DFT results

NbNi2Al (P4/mmm, No. 123) | AM05 | DOS within ~0.2 eV of E_F 0.693 states/eV per atom | mean carrier speed at the Fermi energy 4.262 10⁵ m/s
MgS2O6 (R3, No. 146) | SevenNet-0+D3(BJ) (machine-learned potential) | incompressibility 20 GPa
chalcopyrite BeGeN2, biaxially strained by +1.6% in the (001) plane | PET-OMat-S (machine-learned potential) | mean atomic volume 9.6 Å3/atom
HfCuAl (P4/nmm, No. 129) | HSE06 | theoretical energy band gap 0.00 eV
RbNaMgO2 (C2/c, No. 15), biaxially strained by +3% in the (001) plane | PBEsol | energy difference ΔE with respect to the unstrained lattice 7.946 meV atom⁻¹ | ⟨σ_∥⟩ (tension positive) 2.550 GPa
Cs3H2F (Immm, No. 71), biaxially strained by +0.75% in the (001) plane | r2SCAN | energy difference ΔE with respect to the unstrained lattice 0.276 meV atom⁻¹ | ⟨σ_∥⟩ (tension positive) 0.192 GPa
VPd2Au (P4/mmm, No. 123) | HSE06 | mean atomic volume 15.0 Å3/atom
TaNi6Ga (P4/mmm, No. 123) | PBEsol | lowest zone-center optical phonon frequency (negative if imaginary) 134.1 1/cm
NiCr2SnO6 (R3, No. 146) | rigid-ion Morse (force field) | mean atomic volume 10.5 Å3/atom
SrCaZnBiAs (Cmc21, No. 36) | PBEsol | isotropic aggregate V_S 2.222 km s⁻¹ | Debye temperature Θ_D from the average sound velocity 243.8 K
Be3Mg5S6Se2 (P3m1, No. 156) | PBEsol (remark: without LO-TO splitting) | top zone-centre optical mode 617 1/cm
MgCu2HfTe4 (I-42m, No. 121), biaxially strained by -2% in the (001) plane | PBEsol | mean atomic volume 28.6 Å3/atom